Calculated properties

rev-vdW-DF2 gives an adlayer of atomic Si on Si/Ti-terminated C54-TiSi2(131) (axes a < b < c) (1.11 nm² cell) (remark: not checked against measurements; the surface itself rearranges; at best metastable in rev-vdW-DF2) an E_form per adsorbate (mean, 18.1 nm⁻², reference states SiH4(g), H2(g)) of -0.08 eV.

r²SCAN+rVV10//rev-vdW-DF2 predicts that atomic C adsorbed on Si-terminated IrSi(011) (axes b < a < c) (1.57 nm² cell) (remark: not checked against measurements; the surface itself rearranges) has an E_form per adsorbate (mean, 5.1 nm⁻², reference states CH4(g), H2(g)) of 2.94 eV.

r²SCAN+rVV10//rev-vdW-DF2 gives atomic O adlayer on Si-terminated TaSi2(10-12) (1.53 nm² cell) (remark: not checked against measurements; the surface itself rearranges; lies above a mixture of thinner and denser layers in rev-vdW-DF2) an E_f per adsorbate at 5.9 nm⁻² (average, referenced to O2(g)) of -3.87 eV, an E_f per adsorbate at 7.9 nm⁻² (average, referenced to O2(g)) of -3.84 eV, an E_f per adsorbate at 9.8 nm⁻² (average, referenced to O2(g)) of -3.89 eV, an E_f per adsorbate at 11.8 nm⁻² (average, referenced to O2(g)) of -3.89 eV and an E_f per adsorbate at 18.3 nm⁻² (average, referenced to O2(g)) of -3.86 eV.

r²SCAN+rVV10//rev-vdW-DF2 gives atomic O adsorbed on Si-terminated PtSi(011) (axes b < a < c) (1.58 nm² cell) (remark: not checked against measurements; the surface itself rearranges; lies above a mixture of thinner and denser layers in rev-vdW-DF2) an E_f per adsorbate at 2.5 nm⁻² (average, referenced to O2(g)) of -2.90 eV.

r²SCAN+rVV10//rev-vdW-DF2 gives an adlayer of Cp on Si-terminated ZrSi2(021) (axes c < a < b) (1.53 nm² cell) (remark: not checked against measurements) an E_form per adsorbate (mean, 4.6 nm⁻², reference states CH4(g), H2(g)) of 6.39 eV and an E_form per adsorbate (mean, 5.2 nm⁻², reference states CH4(g), H2(g)) of 6.60 eV.

RPBE//rev-vdW-DF2 predicts that Si/Cu(111) adlayer system with atomic Si (0.9 nm² cell) (remark: at best metastable in rev-vdW-DF2) has an E_form per adsorbate (mean, 15.5 nm⁻², reference states SiH4(g), H2(g)) of 0.02 eV, an E_form per adsorbate (mean, 16.6 nm⁻², reference states SiH4(g), H2(g)) of 0.11 eV and an E_form per adsorbate (mean, 17.7 nm⁻², reference states SiH4(g), H2(g)) of 0.19 eV.

RPBE//rev-vdW-DF2 predicts that an adlayer of atomic Ni on Si-terminated NiSi2(111) (1.15 nm² cell) (remark: not checked against measurements) has a ΔE_f per adsorbate at 0.9 nm^-2 vs. Ni(s), mean of -0.40 eV and a ΔE_f per adsorbate at 2.6 nm^-2 vs. Ni(s), mean of -0.42 eV.

rev-vdW-DF2 gives C2H5-covered Rh(111) (1.01 nm² cell) (remark: a forced packing, past saturation) an E_form per adsorbate (mean, 9.9 nm⁻², reference states CH4(g), H2(g)) of 2.09 eV.

rev-vdW-DF2 gives an adlayer of atomic Ti on Al-terminated γ-TiAl(110) (1.37 nm² cell) (remark: not checked against measurements; the surface itself rearranges) a ΔE_f per adsorbate at 18.3 nm^-2 vs. Ti(s), mean of 0.13 eV.

optB88-vdW//rev-vdW-DF2 predicts that an adlayer of NH2 on Ru/Si-terminated CsCl-type RuSi(110) (0.97 nm² cell) (remark: not checked against measurements; the surface itself rearranges) has an E_form per adsorbate (mean, 16.5 nm⁻², reference states NH3(g), H2(g)) of 0.47 eV.

RPBE//rev-vdW-DF2 gives an adlayer of EtCp on Ru(10-15) (1.35 nm² cell) (remark: not checked against measurements) an E_form per adsorbate (mean, 0.7 nm⁻², reference states CH4(g), H2(g)) of 6.76 eV, an E_form per adsorbate (mean, 1.5 nm⁻², reference states CH4(g), H2(g)) of 6.86 eV, an E_form per adsorbate (mean, 2.2 nm⁻², reference states CH4(g), H2(g)) of 7.08 eV and an E_form per adsorbate (mean, 3.0 nm⁻², reference states CH4(g), H2(g)) of 7.35 eV.

optB88-vdW//rev-vdW-DF2 gives an adlayer of NiCp on Ni/Si-terminated NiSi(010) (axes b < a < c) (1.16 nm² cell) (remark: not checked against measurements; a forced packing, past saturation) an E_form per adsorbate (mean, 4.3 nm⁻², reference states Ni(s), CH4(g), H2(g)) of 5.14 eV.